Si–Si scission by OH⁻(aq) at SiH-Si in a Si(111) cluster model (corner site, H-terminated Si10 cage), 3 added explicit waters, c(etchant) = 1 mol/L, along the associative path
functional: LC-ωPBE-D3(BJ)/SMD//B3LYP-D4
remark: this method missed its lab check
Gibbs free energy of the reactant complex relative to the separated reactants at 25 °C: 30.2 kJ/mol
free energy of the Si–O bond-forming transition state TS1 relative to the isolated reactants at 25 °C: 64.5 kJ/mol
Gibbs energy change from the separated reactants to the first intermediate (adduct) at 25 °C: 48.5 kJ/mol
Gibbs energy of the 2nd intermediate with respect to the infinitely separated reactants at 25 °C (bond ruptured, new group attached to the centre): 47.8 kJ/mol
ΔG‡ for H transfer via TS3 measured from the separated reactants at 25 °C: 76.2 kJ/mol
Gibbs energy ΔG of the post-reactive complex relative to the reactants at infinite separation (25 °C): -32.6 kJ/mol

reaction Si(SiH₃)(OH)₂-SiH₃ + HF (Si-Si cleavage, aqueous, Si cluster model), 6 added explicit waters, c(etchant) = 1 mol/L, along the associative path
functional: LC-ωPBE-D3(BJ)/SMD//B3LYP-D4
remark: this method missed its lab check
Gibbs free energy of the reactant complex relative to the separated reactants at 25 °C: 18.9 kJ/mol
free energy of the Si–F bond-forming transition state TS1 relative to the isolated reactants at 25 °C: 58.2 kJ/mol
Gibbs energy change from the separated reactants to the first intermediate (adduct) at 25 °C: 45.2 kJ/mol
Gibbs energy of the 2nd intermediate with respect to the infinitely separated reactants at 25 °C (bond ruptured, new group attached to the centre): 66.8 kJ/mol
Gibbs energy ΔG of the post-reactive complex relative to the reactants at infinite separation (25 °C): -96.7 kJ/mol

acid hydrolysis of the B-O bond in B(OH)₂-OSi(OH)₃ (a borosilicate glass cluster model) with H₃O⁺ in aqueous solution, 2 added explicit waters, c(etchant) = 1 mol/L, along the associative path
functional: r²SCAN-D4/SMD//B3LYP-D4
remark: this method missed its lab check; probably too high, as the hydronium must stay beside the bond
Gibbs free energy of the reactant complex relative to the separated reactants at 25 °C: 18.2 kJ/mol
free energy of the B–O bond-forming transition state TS1 relative to the isolated reactants at 25 °C: 52.0 kJ/mol
Gibbs energy change from the separated reactants to the first intermediate (adduct) at 25 °C: 42.5 kJ/mol
G(INT2, adduct) − G(separated reactants) at 25 °C: 60.2 kJ/mol
G_rel of the 3rd TS (B–O bond scission with H transfer, T = 25 °C, zero at isolated reactants): 59.7 kJ/mol
Gibbs energy ΔG of the post-reactive complex relative to the reactants at infinite separation (25 °C): 28.6 kJ/mol

HF-mediated oxidation of the Si-H linkage of cluster SiH₂(GeH₃)-H (SiGe model) by H₂O₂ in H2O, 3 more explicit waters, c(etchant) = 1 mol/L, etchant preassembled, oxidation in multiple steps
functional: ωB97M-V/C-PCM//B3LYP-D4
remark: this method missed its lab check
Gibbs free energy of the reactant complex relative to the separated reactants at 25 °C: 36.4 kJ/mol
Gibbs free energy of the first transition state (Si-O bond formation and 4 H transfers) relative to the separated reactants at 25 °C: 119.2 kJ/mol
ΔG(separated reactants → intermediate adduct) at 25 °C: 112.1 kJ/mol
relative free energy ΔG of transition state 2 (H–O formation with rupture of Si–H and O–O) at 25 °C with the separated reactants taken as zero: 142.9 kJ/mol
Gibbs energy ΔG of the post-reactive complex relative to the reactants at infinite separation (25 °C): -389.3 kJ/mol

aqueous cleavage of the Si-O bond of Si(OH)₂-O in the ring Si(OH)₂O(SiH₂O)₂ (a cluster model of strained SiO₂) by HF with H₃PO₄, with 3 extra water molecules treated explicitly, 1 mol L⁻¹ preassembled etchant, via an associative pathway
functional: ωB97M-V/C-PCM//B3LYP-D4
remark: this method missed its lab check
Gibbs free energy of the reactant complex relative to the separated reactants at 25 °C: 35.6 kJ/mol
free energy of the Si–F bond-forming transition state TS1 relative to the isolated reactants at 25 °C: 60.6 kJ/mol
ΔG(separated reactants → intermediate adduct) at 25 °C: 40.8 kJ/mol
G_rel of transition state 2 (H transfer and Si–O bond rupture, 25 °C, zero at the isolated reactants): 48.6 kJ/mol
Gibbs energy ΔG of the post-reactive complex relative to the reactants at infinite separation (25 °C): -6.9 kJ/mol

the aqueous oxidation of the Si-Si bond of Si(OH)3-SiH2SiH3 (a cluster model of silicon) by HO2⁻, 3 further explicit waters, etchant at 1 mol/L, multistep oxidation
functional: LC-ωPBE-D3(BJ)/SMD//B3LYP-D4
remark: this method missed its lab check
Gibbs free energy of the reactant complex relative to the separated reactants at 25 °C: -17.2 kJ/mol
free energy of the Si–O bond-forming transition state TS1 relative to the isolated reactants at 25 °C: 20.4 kJ/mol
ΔG(separated reactants → intermediate adduct) at 25 °C: 6.7 kJ/mol
free energy of the second transition state (Si–O bond forming, Si–Si and O–O bonds breaking, hydrogen transfer) with respect to the isolated reactants at 25 °C: 47.0 kJ/mol
Gibbs energy ΔG of the post-reactive complex relative to the reactants at infinite separation (25 °C): -536.3 kJ/mol

oxidative attack of aqueous H₂SO₅ on the Si–C bond of the Si(OSiH₃)(OH)₂-CH₃ cluster used to model a low-κ organosilicate, 3 more explicit waters, c(etchant) = 1 mol/L, etchant preassembled, oxidation in multiple steps
functional: r²SCAN-D4/SMD//B3LYP-D4
remark: this method missed its lab check
Gibbs free energy of the reactant complex relative to the separated reactants at 25 °C: 6.8 kJ/mol
Gibbs free energy difference ΔG at 25 °C of transition state 1 (Si-O formation accompanied by H transfer) with respect to the sum of the isolated reactants: 64.4 kJ/mol
ΔG(separated reactants → intermediate adduct) at 25 °C: 68.5 kJ/mol
Gibbs energy of the second transition state relative to the separated reactants (C-O forms, Si-C breaks, O-O breaks and 2 H transfers, 25 °C): 94.7 kJ/mol
Gibbs energy ΔG of the post-reactive complex relative to the reactants at infinite separation (25 °C): -325.6 kJ/mol

Si–N bond cleavage in Si(NH₂)F₂-N(SiH₃)₂ (a silicon nitride cluster model) by HF₂⁻ with NH₄⁺ in aqueous solution, with 3 extra water molecules treated explicitly, 1 mol L⁻¹ preassembled etchant, via an associative pathway
functional: PBE0-D3(BJ)/SMD//B3LYP-D4
remark: this method missed its lab check
Gibbs free energy of the reactant complex relative to the separated reactants at 25 °C: 27.4 kJ/mol
Gibbs energy change from the separated reactants to the first intermediate (adduct) at 25 °C: -1.0 kJ/mol
Gibbs free energy of the second transition state (H transfer) relative to the separated reactants at 25 °C: -1.5 kJ/mol
G(INT2, adduct) − G(separated reactants) at 25 °C: -22.4 kJ/mol
ΔG(TS3, Si–F formation) vs. separated reactants at 25 °C: -4.6 kJ/mol
G(INT3, adduct) − G(separated reactants) at 25 °C: -61.8 kJ/mol

aqueous cleavage of the Ti-N bond of Ti(OOH)(OH)2-NHTi(OH)3 (a cluster model of titanium nitride in peroxide) by HO2⁻ (keeping its O-O bond), pathway with the entering group first bound to the metal, at 1 M etchant with 3 more explicit waters
functional: ωB97M-V/C-PCM//B3LYP-D4
remark: this method missed its lab check; includes the metal's uptake of water; the metal may hold too few waters; forms with a further bridge, which can be much lower, were left out
Gibbs free energy of the reactant complex relative to the separated reactants at 25 °C: -58.3 kJ/mol
free-energy difference at 25 °C (first intermediate, with the bond intact and a non-water entering group attached to the metal, minus separated reactants): -55.4 kJ/mol
Gibbs free energy of the second transition state (H transfer) relative to the separated reactants at 25 °C: -44.0 kJ/mol
relative Gibbs energy ΔG of INT2 (bond uncleaved, incoming non-water group bound to the metal, 25 °C, separated reactants as zero): -78.1 kJ/mol
ΔG‡ for H transfer via TS3 measured from the separated reactants at 25 °C: -85.2 kJ/mol

the aqueous cleavage of the Si-Si bond of SiH(OH)-Si on an edge of a ten-atom cage cut from silicon and capped with H, as on a (100) face (a cluster model of silicon) by acid hydrolysis with H3O⁺, 3 further explicit waters, etchant at 1 mol/L, direct path with no adduct
functional: LC-ωPBE-D3(BJ)/SMD//B3LYP-D4
remark: this method missed its lab check; probably too high, as the hydronium must stay beside the bond
Gibbs free energy of the reactant complex relative to the separated reactants at 25 °C: 28.5 kJ/mol
Gibbs energy change ΔG at 25 °C on going from the separate reactants to the first transition state (in which Si–O forms, Si–Si breaks and H is transferred): 152.0 kJ/mol
G_rel of the intermediate after bond scission and attachment of a new group to the center (25 °C, reference: separated reactants): 147.3 kJ/mol
Gibbs energy ΔG of the post-reactive complex relative to the reactants at infinite separation (25 °C): -17.8 kJ/mol

Al–N bond cleavage in Al(NH₂)₂(NH₃)-NHAl(NH₂)₂(NH₃) (a cluster model of AlN) by HF together with H₃O⁺ in aqueous solution, 1 M pre-complexed etchant, +3 explicit H2O, new metal-ligand bond forms first
functional: r²SCAN-D4/SMD//B3LYP-D4
remark: this method missed its lab check; includes the metal's uptake of water; the metal may hold too few waters; forms with a further bridge, which can be much lower, were left out
Gibbs free energy of the reactant complex relative to the separated reactants at 25 °C: -428.3 kJ/mol
free energy of the Al–F bond-forming transition state TS1 relative to the isolated reactants at 25 °C: -385.1 kJ/mol
Gibbs free energy change from the separated reactants to the bond-intact intermediate bearing a new non-water ligand on the metal center at 25 °C: -456.6 kJ/mol
relative free energy of TS2 at 25 °C (Al-N cleavage, separated reactants taken as zero): -386.3 kJ/mol
Gibbs energy ΔG of the post-reactive complex relative to the reactants at infinite separation (25 °C): -486.5 kJ/mol

the aqueous cleavage of the Ge-O bond of Ge(OH)F2-OSiH3 (a cluster model of SiGe's oxide) by water, 3 further explicit waters, in pure water, associative path
functional: ωB97M-V/C-PCM//B3LYP-D4
remark: this method missed its lab check
Gibbs free energy of the reactant complex relative to the separated reactants at 25 °C: 20.7 kJ/mol
Gibbs energy change from the separated reactants to the first intermediate (adduct) at 25 °C: -8.2 kJ/mol
G(TS2) − ΣG(isolated reactants) for the Ge–O bond-forming step at 25 °C: 7.2 kJ/mol
G(INT2, adduct) − G(separated reactants) at 25 °C: -4.3 kJ/mol
G(INT3, adduct) − G(separated reactants) at 25 °C: 21.3 kJ/mol
Gibbs free energy change from the separated reactants to the fourth intermediate (an adduct) at 25 °C: 8.8 kJ/mol

H₃O⁺-mediated Si–C bond hydrolysis in Si(OH)₃–CH₃ (low-k SiCOH cluster model) in aqueous solution, 1 further explicit water, etchant at 1 mol/L, dissociative path
functional: ωB97M-V/SMD//B3LYP-D4
remark: this method missed its lab check; with so few waters the separated reactants lie too high, so the etchant seems too reactive
Gibbs free energy of the reactant complex relative to the separated reactants at 25 °C: 19.4 kJ/mol
Gibbs energy of the first transition state relative to the separated reactants (Si-C breaks and H transfer, 25 °C): 159.4 kJ/mol
Gibbs energy of the first intermediate relative to the separated reactants (with the bond broken and nothing in its place, 25 °C): 130.3 kJ/mol
G_rel of Int2 (bond cleaved without replacement, T = 25 °C, isolated reactants as zero): 136.8 kJ/mol
Gibbs energy ΔG of the post-reactive complex relative to the reactants at infinite separation (25 °C): -43.7 kJ/mol

the aqueous cleavage of the Si-N bond of Si(CH3)3-NHSiH3 (a cluster model of SiCN) by two HF, 3 further explicit waters, etchant at 1 mol/L, its parts already together, associative path
functional: LC-ωPBE-D3(BJ)/SMD//B3LYP-D4
remark: this method missed its lab check
Gibbs free energy of the reactant complex relative to the separated reactants at 25 °C: 10.6 kJ/mol
Gibbs free energy difference ΔG at 25 °C of transition state 1 (Si-F formation accompanied by H transfer) with respect to the sum of the isolated reactants: 34.8 kJ/mol
ΔG(separated reactants → intermediate adduct) at 25 °C: 17.3 kJ/mol
Gibbs energy ΔG of the post-reactive complex relative to the reactants at infinite separation (25 °C): -31.0 kJ/mol

the aqueous cleavage of the Si-C bond of Si(OH)2F-CH3 (a cluster model of a low-k organosilicate) by H3PO4, 3 further explicit waters, etchant at 1 mol/L, associative path
functional: ωB97M-V/C-PCM//B3LYP-D4
remark: this method missed its lab check
Gibbs free energy of the reactant complex relative to the separated reactants at 25 °C: 12.4 kJ/mol
free energy of the Si–O bond-forming transition state TS1 relative to the isolated reactants at 25 °C: 40.7 kJ/mol
ΔG(separated reactants → intermediate adduct) at 25 °C: 31.9 kJ/mol
free energy of the second transition state (Si–C bond breaking, 2 hydrogen transfers) with respect to the isolated reactants at 25 °C: 166.8 kJ/mol
Gibbs energy ΔG of the post-reactive complex relative to the reactants at infinite separation (25 °C): -71.0 kJ/mol

Si-H bond oxidation by aqueous peracetic acid (Si cluster model SiH₂(SiH₃)-H), extra explicit H2O: 3, etchant: 1 mol/L, mechanism: one-step oxidation
functional: ωB97M-V/C-PCM//B3LYP-D4
remark: this method missed its lab check
Gibbs free energy of the reactant complex relative to the separated reactants at 25 °C: 34.3 kJ/mol
transition-state Gibbs free energy relative to separated reactants, Si-O and H-O formation, Si-H and O-O cleavage and H transfer at 25 °C: 152.7 kJ/mol
Gibbs energy ΔG of the post-reactive complex relative to the reactants at infinite separation (25 °C): -387.1 kJ/mol

scission of the Si-N bond of Si(NH₂)(OH)₂-N(SiH₃)₂ (a Si3N4 model cluster) by H₂F₃⁻ in aqueous solution, 3 added explicit waters, c(etchant) = 1 mol/L, along the associative path
functional: r²SCAN-D4/SMD//B3LYP-D4
remark: this method missed its lab check
Gibbs free energy of the reactant complex relative to the separated reactants at 25 °C: -15.4 kJ/mol
free energy of the Si–F bond-forming transition state TS1 relative to the isolated reactants at 25 °C: 12.4 kJ/mol
Gibbs energy change from the separated reactants to the first intermediate (adduct) at 25 °C: -32.3 kJ/mol
G_rel of the second TS (H transfer and Si–F bond formation, 25 °C, zero at the isolated reactants): -3.6 kJ/mol
G(INT2, adduct) − G(separated reactants) at 25 °C: -28.8 kJ/mol
TS3 Gibbs energy vs. free reactants (2 H transfers, 25 °C): -14.3 kJ/mol

Si–Si bond-breaking reaction of HF₂⁻ with SiH₃-SiH₃, a cluster model for silicon, in water, no added explicit waters, c(etchant) = 1 mol dm⁻³, via an associative pathway
functional: r²SCAN-D4/SMD//B3LYP-D4
remark: this method missed its lab check; with so few waters the separated reactants lie too high, so the etchant seems too reactive
Gibbs free energy of the reactant complex relative to the separated reactants at 25 °C: 22.7 kJ/mol
free energy of the Si–F bond-forming transition state TS1 relative to the isolated reactants at 25 °C: 69.3 kJ/mol
ΔG(separated reactants → intermediate adduct) at 25 °C: 43.6 kJ/mol
ΔG‡ measured from the separated reactants at 25 °C (TS2: Si–Si scission and H transfer): 72.3 kJ/mol
Gibbs energy ΔG of the post-reactive complex relative to the reactants at infinite separation (25 °C): -80.0 kJ/mol

wet-etch step in which H₃PO₄(aq) and H₃O⁺(aq) together cleave the B-O bond of B(OH)₂-OSi(OH)₃ (model cluster for borosilicate glass), with 3 extra water molecules treated explicitly, 1 mol L⁻¹ preassembled etchant, via an associative pathway
functional: LC-ωPBE-D3(BJ)/SMD//B3LYP-D4
remark: this method missed its lab check
Gibbs free energy of the reactant complex relative to the separated reactants at 25 °C: 22.2 kJ/mol
free energy of the B–O bond-forming transition state TS1 relative to the isolated reactants at 25 °C: 55.4 kJ/mol
Gibbs energy change from the separated reactants to the first intermediate (adduct) at 25 °C: 36.3 kJ/mol
G(INT2, adduct) − G(separated reactants) at 25 °C: 60.9 kJ/mol
Gibbs energy ΔG of the post-reactive complex relative to the reactants at infinite separation (25 °C): 44.0 kJ/mol

acid hydrolysis of the Si-O bond of Si(CH₂OH)(OH)₂-OSiH₃ by H₃O⁺ in water (cluster model of a low-k film or silane monolayer), 3 added explicit waters, c(etchant) = 1 mol/L, along the associative path
functional: ωB97M-V/C-PCM//B3LYP-D4
remark: this method missed its lab check; probably too high, as the hydronium must stay beside the bond
Gibbs free energy of the reactant complex relative to the separated reactants at 25 °C: 22.7 kJ/mol
ΔG(separated reactants → intermediate adduct) at 25 °C: 75.3 kJ/mol
Gibbs energy ΔG of the post-reactive complex relative to the reactants at infinite separation (25 °C): 55.9 kJ/mol

aqueous oxidation of the Si-P bond of Si(OH)3-PH2 (a cluster model of phosphorus-doped silicon) by H2O2, extra explicit H2O: 3, etchant: 1 mol/L, reaction type: multistep oxidation
functional: r²SCAN-D4/SMD//B3LYP-D4
remark: this method missed its lab check
Gibbs free energy of the reactant complex relative to the separated reactants at 25 °C: 14.8 kJ/mol
ΔG(separated reactants → intermediate adduct) at 25 °C: 68.3 kJ/mol
relative free energy of TS2 with respect to the isolated reactants (P-O formation, Si-P and O-O bond cleavage, transfer of 2 H, at 25 °C): 59.0 kJ/mol
Gibbs energy ΔG of the post-reactive complex relative to the reactants at infinite separation (25 °C): -417.8 kJ/mol

breaking of the silicon–nitrogen bond of Si(CH₃)(NH₂)₂-NHSiH₃, a cluster mimicking SiCN, by the F⁻ anion with the NH₄⁺ cation in water, with 3 extra water molecules treated explicitly, 1 mol L⁻¹ preassembled etchant, via an associative pathway
functional: r²SCAN-D4/SMD//B3LYP-D4
remark: this method missed its lab check
Gibbs free energy of the reactant complex relative to the separated reactants at 25 °C: 10.8 kJ/mol
free energy of the Si–F bond-forming transition state TS1 relative to the isolated reactants at 25 °C: 36.9 kJ/mol
Gibbs energy change from the separated reactants to the first intermediate (adduct) at 25 °C: -9.9 kJ/mol
G(INT2, adduct) − G(separated reactants) at 25 °C: 45.1 kJ/mol
ΔG‡ for H transfer via TS3 measured from the separated reactants at 25 °C: 42.5 kJ/mol
G(INT3, adduct) − G(separated reactants) at 25 °C: 25.3 kJ/mol

the aqueous cleavage of the Si-N bond of Si(SiH3)3-NHSiH3 (a cluster model of silicon-rich nitride) by OH⁻, 3 further explicit waters, etchant at 1 mol/L, associative path
functional: r²SCAN-D4/SMD//B3LYP-D4
remark: this method missed its lab check
Gibbs free energy of the reactant complex relative to the separated reactants at 25 °C: 25.5 kJ/mol
free energy of the Si–O bond-forming transition state TS1 relative to the isolated reactants at 25 °C: 38.2 kJ/mol
ΔG(separated reactants → intermediate adduct) at 25 °C: 19.5 kJ/mol
G_rel of transition state 2 (H transfer and Si–N bond rupture, 25 °C, zero at the isolated reactants): 57.0 kJ/mol
Gibbs energy ΔG of the post-reactive complex relative to the reactants at infinite separation (25 °C): -32.3 kJ/mol

Si-C bond scission of Si(OH)₃-CF₃ by water in aqueous solution (cluster model of an as-made or plasma-exposed low-k film), associative reaction in pure water with 3 more waters included explicitly
functional: ωB97M-V/C-PCM//B3LYP-D4
remark: this method missed its lab check
Gibbs free energy of the reactant complex relative to the separated reactants at 25 °C: 6.7 kJ/mol
free energy of the Si–O bond-forming transition state TS1 relative to the isolated reactants at 25 °C: 27.3 kJ/mol
ΔG(separated reactants → intermediate adduct) at 25 °C: 28.1 kJ/mol
free energy of the second transition state (Si–C bond breaking, 2 hydrogen transfers) with respect to the isolated reactants at 25 °C: 100.6 kJ/mol
Gibbs energy ΔG of the post-reactive complex relative to the reactants at infinite separation (25 °C): -100.6 kJ/mol

the aqueous cleavage of the Ga-O bond of GaCl2(H2O)-OGa(OH)2(H2O) (a cluster model of Ga2O3) by acid hydrolysis with H3O⁺, 3 further explicit waters, etchant at 1 mol/L, hydrolysis
functional: ωB97M-V/C-PCM//B3LYP-D4
remark: this method missed its lab check; includes the metal's uptake of water; the metal may hold too few waters; forms with a further bridge, which can be much lower, were left out
Gibbs free energy of the reactant complex relative to the separated reactants at 25 °C: -24.5 kJ/mol
activation free energy ΔG‡ for breaking the Ga-O bond at 25 °C (referenced to infinitely separated reactants): -3.6 kJ/mol
Gibbs energy ΔG of the post-reactive complex relative to the reactants at infinite separation (25 °C): -4.8 kJ/mol

Si–O bond cleavage in SiF₃-OSiH₃ (a cluster model of SiO₂) by HF₂⁻ in aqueous solution, 4 added explicit waters, c(etchant) = 1 mol/L, along the associative path
functional: ωB97M-V/C-PCM//B3LYP-D4
remark: this method missed its lab check
Gibbs free energy of the reactant complex relative to the separated reactants at 25 °C: 27.4 kJ/mol
Gibbs free energy difference ΔG at 25 °C of transition state 1 (Si-F formation accompanied by H transfer) with respect to the sum of the isolated reactants: 29.8 kJ/mol
Gibbs energy change from the separated reactants to the first intermediate (adduct) at 25 °C: -20.8 kJ/mol
G(TS2) − G(separated reactants) at 25 °C (TS2: Si–F formation + 3 H transfers): 10.0 kJ/mol
G(INT2, adduct) − G(separated reactants) at 25 °C: -44.3 kJ/mol
free energy at 25 °C of the third activated complex (cleavage of the Si-O bond) with the separated reactants taken as zero: -19.5 kJ/mol

aqueous Si–Si hydrolysis of the silicon model cluster Si(OH)₃–Si(SiH₃)₃, associative reaction in pure water with 3 more waters included explicitly
functional: ωB97M-V/C-PCM//B3LYP-D4
remark: this method missed its lab check
Gibbs free energy of the reactant complex relative to the separated reactants at 25 °C: 16.6 kJ/mol
Gibbs energy change from the separated reactants to the first intermediate (adduct) at 25 °C: 59.6 kJ/mol
ΔG‡ measured from the separated reactants at 25 °C (TS2: Si–Si scission and H transfer): 72.1 kJ/mol
Gibbs energy of the 2nd intermediate with respect to the infinitely separated reactants at 25 °C (bond ruptured, new group attached to the centre): 55.6 kJ/mol
TS3 Gibbs energy vs. free reactants (2 H transfers, 25 °C): 57.0 kJ/mol
Gibbs energy ΔG of the post-reactive complex relative to the reactants at infinite separation (25 °C): -80.0 kJ/mol

reaction in which H₂F₃⁻ cleaves the B–O bond of the borosilicate glass model fragment BF₂-OSi(OH)₃ in an aqueous medium, 3 added explicit waters, c(etchant) = 1 mol/L, along the associative path
functional: ωB97M-V/SMD//B3LYP-D4
remark: this method missed its lab check
Gibbs free energy of the reactant complex relative to the separated reactants at 25 °C: 0.5 kJ/mol
Gibbs energy change from the separated reactants to the first intermediate (adduct) at 25 °C: -37.6 kJ/mol
G(INT2, adduct) − G(separated reactants) at 25 °C: -19.9 kJ/mol
Gibbs energy of the third transition state relative to the separated reactants (B-F forms and B-O breaks, 25 °C): 23.5 kJ/mol
Gibbs energy ΔG of the post-reactive complex relative to the reactants at infinite separation (25 °C): -79.1 kJ/mol

Si-O bond cleavage of the Si(CH₂CH₂CF₃)(CH₃)₂-OSiH₃ cluster for a silylated oxide or low-k film, via acid hydrolysis by H₃O⁺ in water, 3 added explicit waters, c(etchant) = 1 mol/L, along the associative path
functional: ωB97M-V/SMD//B3LYP-D4
remark: this method missed its lab check; probably too high, as the hydronium must stay beside the bond
Gibbs free energy of the reactant complex relative to the separated reactants at 25 °C: 40.8 kJ/mol
Gibbs free energy difference ΔG at 25 °C of transition state 1 (Si-O formation accompanied by H transfer) with respect to the sum of the isolated reactants: 97.6 kJ/mol
ΔG(separated reactants → intermediate adduct) at 25 °C: 95.9 kJ/mol
Gibbs energy ΔG of the post-reactive complex relative to the reactants at infinite separation (25 °C): 53.5 kJ/mol

wet-etch step in which OH⁻, with N(CH₃)₄⁺ present, breaks the Si-Si bond of Si(OH)₂-Si on an edge of a ten-atom silicon cluster terminated by H (cluster model of the (100) Si face), in aqueous solution, with 3 extra water molecules treated explicitly, 1 mol L⁻¹ preassembled etchant, via an associative pathway
functional: ωB97M-V/SMD//B3LYP-D4
remark: this method missed its lab check
Gibbs free energy of the reactant complex relative to the separated reactants at 25 °C: -24.9 kJ/mol
free energy of the Si–O bond-forming transition state TS1 relative to the isolated reactants at 25 °C: 31.4 kJ/mol
Gibbs energy change from the separated reactants to the first intermediate (adduct) at 25 °C: -6.8 kJ/mol
Gibbs energy of the 2nd intermediate with respect to the infinitely separated reactants at 25 °C (bond ruptured, new group attached to the centre): -48.7 kJ/mol
ΔG‡ for H transfer via TS3 measured from the separated reactants at 25 °C: -34.5 kJ/mol
Gibbs energy ΔG of the post-reactive complex relative to the reactants at infinite separation (25 °C): -109.0 kJ/mol

Ge–O bond cleavage of the Ge(GeH₃)₂(OH)–OGeH₃ cluster (native GeOx model) by HF₂⁻ in water, 3 added explicit waters, c(etchant) = 1 mol/L, along the associative path
functional: ωB97M-V/SMD//B3LYP-D4
remark: this method missed its lab check
Gibbs free energy of the reactant complex relative to the separated reactants at 25 °C: 17.6 kJ/mol
Gibbs free energy difference ΔG at 25 °C of transition state 1 (Ge-F formation accompanied by H transfer) with respect to the sum of the isolated reactants: 41.7 kJ/mol
ΔG(separated reactants → intermediate adduct) at 25 °C: 30.5 kJ/mol
Gibbs energy ΔG of the post-reactive complex relative to the reactants at infinite separation (25 °C): 25.1 kJ/mol

Si-Si bond rupture of SiH(OH)-Si under attack by water (with help from H₃PO₄) in aqueous solution, on an edge of a ten-atom cage of silicon with H caps, as on a (100) face (cluster model), 3 added explicit waters, c(etchant) = 1 mol/L, along the associative path
functional: PBE0-D3(BJ)/SMD//B3LYP-D4
remark: this method missed its lab check
Gibbs free energy of the reactant complex relative to the separated reactants at 25 °C: 3.0 kJ/mol
Gibbs energy change from the separated reactants to the first intermediate (adduct) at 25 °C: 78.6 kJ/mol
Gibbs free energy of TS2 (Si–Si bond cleavage) relative to the separated reactants at 25 °C: 94.3 kJ/mol
Gibbs energy of the 2nd intermediate with respect to the infinitely separated reactants at 25 °C (bond ruptured, new group attached to the centre): 72.6 kJ/mol
TS3 Gibbs energy vs. free reactants (2 H transfers, 25 °C): 68.5 kJ/mol
Gibbs energy ΔG of the post-reactive complex relative to the reactants at infinite separation (25 °C): -33.5 kJ/mol